Computed values

| formula | symmetry | functional | alloy formation enthalpy from the Pm-3m parent compounds Sc$_{3}$BIn and Sc$_{3}$BSn [meV atom⁻¹] |
|---|---|---|---|
| Sc$_{9}$B$_{3}$In$_{2}$Sn | #164 | DFT-PBEsol | -3.465 |